Simulation summary

the exposed (010) plane of monoclinic HfO₂ (P21/c) (bare, lowest termination found) was studied in r2SCAN+rVV10 (remark: not checked against measurements), where its surface energy equals 1.82 J/m².
Within r2SCAN ΔSCF on r2SCAN+rVV10 geometries, an F atom (bonded to 3 Mo of the surface) of reacted HF (split into F (on Mo) and H (on Mo)) on uncovered (110) face of molybdenum (areal coverage of 0.89 per square nanometer) (remark: its lab check passed, but had no case like this; other products may be lower) is found to have a core-level F 1s binding energy (from the Fermi level, calibrated to one measured line) of 684.64 eV.
Within DFT (LDA), perovskite SrTiO3 with 1 Zr for Ti in 4 formula units ((111) film at -2% biaxial strain, space group P1, pseudocubic axes a ≤ b ≤ c, single domain at 0 K and fixed strain) (remark: the same calculation in r2SCAN+rVV10 missed its lab check; for one orientation of the dopants; seems to include a switch that may be irreversible; the cell is polar, so this may be a frozen ferroelectric's response; r2SCAN+rVV10 missed a lab check of how strain shifts anatase's soft mode; omits the quantum motion that keeps real SrTiO3 non-polar) is found to have a polarization induced by 1 MV/cm (normal to the film, in the softer sense) of 20.19 μC/cm² and an energy density stored at 1 MV/cm (normal to the film, in the softer sense) of 4.19 J/cm³.
Within PBEsol ΔSCF on r2SCAN+rVV10 geometries, an O atom (bonded to O, and to Si of the surface) of intact adsorbed O2 on clean β-Si₃N₄(0001) surface (areal coverage of 0.67 per square nanometer) (remark: not checked against measurements; the surface is metastable, as it has a lower form; at best metastable, as a reacted form is lower; less sure, as electrons probably drifted into a level that the hole pulls down) is found to have a core-level O 1s binding-energy shift (relative to O bonded to 2 H in gaseous H2O) of -2.71 eV.
Within RPBE//r2SCAN+rVV10, the reaction Ga* + 3 F* + N2H4(g) → Ga vacancy + GaF3(N2H4)(g) at a top Ga atom (originally bonded to 3 F and 2 O) on fluorinated β-Ga2O3(010), with 11.6 F per nm² (1.37 nm² cell) (remark: not checked against measurements; the surface is metastable, as it has a lower form) is found to have an overall reaction energy per atom removed of 0.92 eV.
Within scalar-relativistic r2SCAN, an isolated pair of neutral Cl and Re atoms (lowest electronic state found, relative to the separate atoms) (remark: not checked against measurements) is found to have an interaction energy (0.7 Å apart) of 565.6 eV, an interaction energy (0.8 Å apart) of 343.3 eV and an interaction energy (0.9 Å apart) of 210.4 eV.
an O vacancy near the interface of amorphous HfO2 on amorphous SiO2 (0.3 Å into the amorphous HfO2 from interface 1) was studied in hybrid DFT (HSE06) (remark: one site in one model; a metastable level; a lower structure may be missing; this method missed its lab check), where its transition level above valence band of amorphous HfO2 (+2/+1) equals 3.99 eV.
Substitutional phosphorus on the carbon site paired with substitutional nitrogen on the carbon site in 4H-carborundum [P6₃mc] (S = 1/2 defect in 4H, Q = +1, occupying two C_h sites, ~C1 symmetry) was studied in PBEsol on HSE06 geometries (remark: sensitive to the k-mesh), where its net spin on all the C atoms equals 0.27 electrons, its net spin on all the N atoms equals 0.05 electrons, its net spin on all the P atoms equals 0.02 electrons and its net spin on all the Si atoms equals 0.67 electrons.
Al on C's site in C [Fd-3m] (charge -1) was studied in DFT (r2SCAN), where its distance from Al to C (the 4 nearest C) equals 1.77 Å and its stretching force constant between Al and C (the 4 nearest C) equals 27.6 eV/Å².
Within LAK, interstitial hydrogen in an m-ZrO₂(010) stack contacted on both sides by TiN(001) electrodes (at a depth of 3.6 Å into the electrode from interface 2, 9.2×10¹³ cm⁻²) (remark: one site in one model) is found to have a Bader charge of the H atom of 0.20 e.
Within transition-state theory on optB88-vdW//r2SCAN+rVV10, the reaction MoCl5 → MoCl4* + Cl* at a full inhibitor layer of acetylacetone (enol) (bound by Hacac → C5H7O2* + ½ H2; 3.4 per nm²) on pristine TiN(100) (lateral cell area 1.78 nm², under 10 Pa of gas) (remark: not checked against measurements; each molecule is taken to wait as the bound ion; the adsorbed precursor is ionized, so this holds only at about one per cell; with estimated vibrations) is found to have a Arrhenius activation energy of the reaction from the adsorbed state (400 °C) of 1.36 eV, a log10 of the rate constant of the reaction from the adsorbed state in s⁻¹ (400 °C) of 0.6 and a log10 of the forward rate per site in s⁻¹, ignoring the reverse reaction (400 °C) of 0.6.
Within hybrid DFT (HSE06), a carbon dangling bond back-bonded to three silicon atoms near the interface of SiO₂ on the polar basal faces of 4H-SiC (model #2) (1.0 Å deep in 4H-SiC, interface 2, C-face (0001̄) 4H-SiC/SiO₂) (remark: one site in one model; one charge is only metastable; this method failed its lab check) is found to have a transition level above valence band of 4H-SiC (+1/0) of -0.26 eV.
Within DFT-PBEsol, the band of the Hf-N stretch of N bonded to two C and Hf (mixed with the rock of CH3 bonded to C; rock of CH3 bonded to N; 2 modes per cell) at the reacting site after the step N-H* + Hf(NEtMe)4 → N-Hf(NEtMe)3* + HNEtMe on (101) facet of SiO₂ (α-cristobalite) terminated by NH₂ at an areal density of 4.9 nm⁻² (cell covering 1.6 square nanometres) (remark: one of several forms of this termination; the product may have lower forms) is found to have a mean length of the stretching bonds of 2.065 Å.
An O vacancy (charge +1; the missing O was bonded to 1 Ga and 3 Zn; nearest metals Ga at 1.8 Å, Zn at 2.1 Å, Zn at 2.2 Å, Zn at 2.2 Å and In at 2.9 Å) in amorphous In-Ga-Zn-O (In:Ga:Zn = 1:1:2) was studied in HSE06 on r2SCAN geometries (remark: not checked against measurements; a learned potential made the glass; it may ionize in a larger cell; this form is never the stable one in HSE06), where its standard deviation of the whole ESR pattern from In, Ga and H hyperfine splittings equals 40.6 mT, its standard deviation of the whole ESR pattern from In, Ga and H hyperfine splittings (without the nucleus that adds most) equals 12.2 mT and its participation ratio of the spin (as a share of a cell of about 160 atoms) equals 0.064.
Within r2SCAN+rVV10, a stack of α-In2Se3 (fourfold side down), α-In2Se3 (fourfold side up) and α-In2Se3 (fourfold side down) (bottom to top) in AbBcA BaCcB CaAbC stacking (stacking listed bottom to top, anions in uppercase) (remark: not checked against measurements) is found to have a lattice constant (fixed at the lone layer's) of 4.028 Å, a magnitude of the electrostatic potential step across a lone α-In2Se3 layer on this lattice of 1.364 V, an interlayer binding energy (per interface) of 15.64 meV/Å², an electrostatic potential step (vacuum above minus below) of -1345.7 mV and an out-of-plane 2D polarization (positive upward) of -11.915 pC/m.
the gas-phase electron-impact dissociative ionization CrOBr₃ + e⁻ → O⁺ + CrBr₃ + 2e⁻ was studied in r2SCAN-D4//ωB97X-D3(BJ) (remark: not checked against measurements), where its thermochemical threshold energy at 0 K equals 18.43 eV.
Within harmonic transition-state theory on r2SCAN+rVV10//rev-vdW-DF2, the loss of one H atom from adsorbed HN(CH₃)₂ to the Cu(111) surface, leaving N(CH₃)₂* and H* (remark: the same calculation in rev-vdW-DF2 missed its lab check on barriers) is found to have a log10 of the forward rate constant in s⁻¹ (200 °C) of -1.3, a log10 of the forward rate constant in s⁻¹ (300 °C) of 1.3, a log10 of the forward rate constant in s⁻¹ (400 °C) of 3.1, a log10 of the backward rate constant in s⁻¹ (300 °C, per site at unit coverages) of 5.2 and a log10 of the reaction probability per collision from the gas (300 °C) of -6.7.
the gas-phase dissociative ionization e⁻ + CoCl2(OH2) → CoCl(OH2)⁺ + Cl + 2 e⁻ was studied in PBE0-D3(BJ)//ωB97X-D3(BJ) (remark: not checked against measurements), where its thermochemical threshold energy at 0 K equals 11.25 eV.
Within DFT-PBEsol, a rutile TiO₂ supercell (8 formula units) containing 1 oxygen vacancy and 2 Al substituting for Ti (lowest arrangement found, (101) film strained 50% of the way to the lattice of SnO2, space group P1) (remark: not checked against measurements) is found to have a lowest zone-center optical phonon (23-atom cell, no LO-TO splitting) of 79 cm-1 and a highest zone-center optical phonon (23-atom cell, no LO-TO splitting) of 834 cm-1.
orthorhombic iridium(VI) fluoride was studied in rev-vdW-DF2 (remark: not checked against measurements; open d shells are described poorly without a U), where its harmonic enthalpy of formation at 298 K (from solid Ir and F2 gas at 1 bar) equals -1.502 eV/atom.
Within DFT (r2SCAN), a single interstitial Ta atom in a-Ti₄₂C₁₇N₄₁ (geometry-optimized from the largest cavities, site average) (remark: this method missed its lab check; a learned potential made the glass; some hops don't start from their lowest state; single hops understate the barrier to diffusion) is found to have a barrier of the easiest single hop of 1.23 eV and a solution energy at the easiest hop's saddle (against bulk Ta) of 0.98 eV.
Within RPBE on rescaled rev-vdW-DF2 geometries, one Sb atom filling a single Ni vacancy 0.7 Å beneath the Si-terminated (111) facet of NiSi₂ (Sb does not stay on-site when relaxed) (remark: the same calculation in rev-vdW-DF2 missed its lab check on pure metals) is found to have a substitution energy (Sb taken from gaseous SbH3 minus 3/2 H2, Ni returned to ferromagnetic solid Ni) of 0.20 eV.
Within transition-state theory on HSE06-D3(BJ)//r2SCAN+rVV10, B2H6 adsorbed on amorphous Al₂O₃ surface with an OH density of 7.2 nm⁻² (lateral cell area 1.11 nm², under 10 Pa of gas) (remark: not checked against measurements; includes a surface proton's move; one patch of a glass that a learned potential made; the slab has a lower form) is found to have a log10 of the equilibrium fractional coverage by the intact molecule, ignoring reactions (250 °C) of -6.1.
Within B3LYP-D4/C-PCM, the second reaction intermediate for Si–N bond cleavage by HF in the silicon nitride cluster model Si(NHSiH₃)₂(NH₂)-NH₂ in aqueous solution (3 further explicit waters, etchant at 1 mol/L, associative path; at this point: adduct) is found to have a Si-N distance (bond to the leaving group) of 1.990 Å, a Si-F distance (new bond) of 1.740 Å and an angle between the new bond and the bond to the leaving group of 180 degrees.